Simulation summary

[DFT (PBEsol)] CrCuS2 [R3m, rhombohedral], neutral interstitial Cr (Cr_{i}), calculated in a cell of 28 atoms: largest shift of a host atom = 0.531 Å
[DFT (PBEsol)] Gd5Sb3 [P63/mcm], neutral Sb interstitial, 32-atom cell: largest shift of a host atom = 0.177 Å
[r2SCAN meta-GGA] N2Ti4Zn [Cmcm, orthorhombic], neutral Zn antisite on the Ti site (Zn_{Ti}) (14-fold site), calculated in a cell of 42 atoms: largest shift of a host atom = 0.161 Å
[r2SCAN meta-GGA] AlCoTa4 [P4/mcc, tetragonal], neutral O at an interstitial site (O_{i}), calculated in a cell of 24 atoms: largest shift of a host atom = 0.248 Å
[r2SCAN meta-GGA] Ge11Si [P31m], neutral Li interstitial, 72-atom cell: largest shift of a host atom = 0.064 Å
[r²SCAN+rVV10] Mo3S2Te6W [Imm2, orthorhombic], neutral interstitial W (W_{i}), calculated in a cell of 24 atoms (remark: doubtful: the cells may differ in a second way, such as a distortion that only some of them made, so their differences needn't come from the stated change): largest shift of a host atom = 1.259 Å
[r2SCAN meta-GGA] Au2Sn2Zn3 [P63/mmc, hexagonal], neutral interstitial Au (Au_{i}), calculated in a cell of 42 atoms (remark: doubtful: a label or description may not fit the structure that was computed): largest shift of a host atom = 2.506 Å
[r2SCAN meta-GGA] AsPtY [P63/mmc, hexagonal], neutral interstitial As (As_{i}), calculated in a cell of 36 atoms: largest shift of a host atom = 0.791 Å
[DFT (PBEsol)] AgCoH6K2 [P-3m1, trigonal], neutral interstitial Co (Co_{i}), calculated in a cell of 30 atoms: largest shift of a host atom = 0.861 Å
[r2SCAN meta-GGA] Fe15Pd [Pm-3m, cubic], neutral H at an interstitial site (H_{i}), calculated in a cell of 32 atoms: largest shift of a host atom = 0.064 Å
[r2SCAN meta-GGA] Ni7P4Sc3 [C2/m, monoclinic], neutral Ni vacancy (V_{Ni}) (site 1 of 4), calculated in a cell of 28 atoms: largest shift of a host atom = 0.103 Å
[r2SCAN meta-GGA] chalcocyanite (CuO4S), neutral interstitial Cu (Cu_{i}), calculated in a cell of 48 atoms (remark: not the ground state): largest shift of a host atom = 0.190 Å
[r2SCAN meta-GGA] Mg2Tl [P31m], neutral H interstitial, 54-atom cell: largest shift of a host atom = 0.159 Å
[rVV10] Ge2Sb4STe7 [Cm], neutral H interstitial, 42-atom cell: largest shift of a host atom = 0.494 Å
[r2SCAN meta-GGA] hcp Hf [P63/mmc], neutral Hf interstitial, 36-atom cell: largest shift of a host atom = 0.422 Å
[r2SCAN meta-GGA] Ca2Pd3Bi [R-3m], neutral H interstitial, 24-atom cell: largest shift of a host atom = 0.089 Å
[r2SCAN meta-GGA] AgAu3La2Si4 [P-4m2, tetragonal], neutral O at an interstitial site (O_{i}), calculated in a cell of 30 atoms: largest shift of a host atom = 0.509 Å
[r2SCAN meta-GGA] I2O7Ti [Cmc21, orthorhombic], neutral interstitial I (I_{i}), calculated in a cell of 40 atoms (remark: doubtful: the cells may differ in a second way, such as a distortion that only some of them made, so their differences needn't come from the stated change): largest shift of a host atom = 0.591 Å
[r²SCAN+D3(BJ)] GaGeSe [R-3m, rhombohedral], neutral interstitial Ge (Ge_{i}), calculated in a cell of 24 atoms: largest shift of a host atom = 0.102 Å
[r2SCAN meta-GGA] Y4ScP5 [I4/m], neutral O interstitial, 30-atom cell: largest shift of a host atom = 0.429 Å
[r2SCAN meta-GGA] AgGeTaO5 [C2/c], neutral H interstitial, 32-atom cell: largest shift of a host atom = 0.613 Å
[r2SCAN meta-GGA] YSc2GaN [P4/mmm], neutral B interstitial, 30-atom cell: largest shift of a host atom = 0.920 Å
[r2SCAN meta-GGA] Al5PSb4 [I-4], neutral P vacancy, 40-atom cell (remark: doubtful: the cell's symmetry or starting geometry may have kept it from a lower structure): largest shift of a host atom = 0.301 Å
[r²SCAN+D3(BJ)] S4Se4Sn3Ti [Pm, monoclinic], neutral interstitial S (S_{i}), calculated in a cell of 24 atoms: largest shift of a host atom = 0.926 Å